Simulation summary

compound; symmetry; theory; absorption cross section per unit volume of a small sphere in water from 400 to 700 nm [μm²/μm³]; absorption cross section per unit volume of a small sphere in water from 700 to 1350 nm [μm²/μm³]
La3Rh7Zn2; R-3m; r²SCAN; 13; 3.5
Zr3Co2Ru; P4/mmm; r²SCAN; 10; 5.9
LaGa2Al; Cmcm; r²SCAN; 13; 3.2
TaPt9Sn2; P4/mmm; r²SCAN; 8.6; 2.7
Co8Ga; I4/mmm; r²SCAN; 16; 3.8
Pd4Pt2Zn; C2/m; r²SCAN; 14; 2.7
MgNbIr2; P4/mmm; r²SCAN; 14; 5.4
LaNi2Al; Pmma; r²SCAN; 18; 5.4
Ca6IrAg5; Cmmm; r²SCAN; 38; 5.7
NiZn3; Pm-3m; r²SCAN; 14; 6.6
Ta2NiTeSe4; Cmcm; r2SCAN+rVV10; 15; 5.2
Pd5CuAl4; P4/mmm; r²SCAN; 34; 3.7
Ca5Zn4Ga; P4/mmm; r²SCAN; 31; 6.5
Ac4B4Br5; C2/m; r2SCAN+rVV10; 12; 10
La6Ga2ON; Fm-3m; r2SCAN+rVV10; 24; 4.1
ordered YAs0.8P0.2; I4/m; r²SCAN; 12; 3.8
La2PdAg2; Amm2; r²SCAN; 24; 6.6
CaMg14Si; Amm2; r²SCAN; 7.9; 1.7
ordered Sr0.875Ca0.125; Fm-3m; r²SCAN; 76; 7.7
MgZrGaAl; Pmmm; r²SCAN; 12; 6.4
La5Ni5Zn2; C2/m; r²SCAN; 14; 5.2
CrNi6Ir; I4/mmm; r²SCAN; 10; 3.0
CaSc4Rh5; P4/mmm; r²SCAN; 25; 5.2
LaRuGeSi2; I4mm; r²SCAN; 14; 4.8